{"compound": "Mg-substituted polar orthorhombic Hf0.25Zr0.75O2 with Mg on 3.12% of cation sites and 1.56% of the O sites vacant to compensate it", "system": "unstressed, a single quasi-random Zr24Hf7MgO63 supercell, uniform P reversal in which polar and spacer layers trade places", "method": "DFT (LDA)", "remark": "the same calculation in r2SCAN+rVV10 missed its lab check; real films switch at far lower fields", "forward intrinsic coercive field (maximum-slope estimate from the switching path) [MV/cm]": 9.6, "intrinsic switching field from the maximum slope of the energy path, backward [MV/cm]": 7.9}
{"compound": "beryllium-doped wurtzite ZnO (25% of cation sites)", "system": "uniform switching path through layered-hexagonal, (0001) film, ε_biax = -2%, one quasirandom Zn36Be12O48 cell", "method": "DFT-r2SCAN", "remark": "the same calculation in r2SCAN+rVV10 missed its lab check; real films switch at far lower fields", "forward intrinsic coercive field (maximum-slope estimate from the switching path) [MV/cm]": 38.6, "intrinsic switching field from the maximum slope of the energy path, backward [MV/cm]": 40.0}